Q: What does HSE06 give for the (H_i–O_N) defect complex in c-BN (charge +1, spin 1/2, about C3v symmetry, nucleus: B with 4 N at 1.54 to 1.57 Å, 3.32 Å from the atom with the most spin, mean of 3 alike) (remark: this charge is never the stable one)?
A: The ¹¹B quadrupolar coupling constant C_Q is -0.31 MHz, the quadrupolar asymmetry parameter η_Q is 0.79, the net unpaired spin inside the atomic Voronoi polyhedron is 0.016 electrons, the s-projected spin magnetization within the atom's PAW sphere is 0.003 electrons and the p-projected spin magnetization within the atom's PAW sphere is 0.008 electrons.